formula, symmetry, system, theory, remark, spring constant for stretching between fluorine and each of the 2 closest indium atoms adjacent to it or to its initial position [eV/Å²], F–In stretching force constant for the 3rd to 4th nearest In among the neighbors of F and of its initial site [eV/Å²]
zinc-blende InAs, F-43m, "F on As's site, neutral, F relaxed off the site, like an interstitial beside a vacancy", r²SCAN, "the host's gap nearly or wholly closes in this functional; rough, as a distortion around the defect is nearly unstable", 3.5, -0.2